We ran HSE06 on a Si dangling bond (backed by two Si and one Ge) with As in place of the Si near the interface of SiO2 on Si0.5Ge0.5(001) strained to Si (z = 0.8 Å into Si0.5Ge0.5, with z = 0 at interface 2) (remark: one site in one model; shallow levels aren't counted) and found that its stable charge state across the Si0.5Ge0.5 band gap is 0.00 e.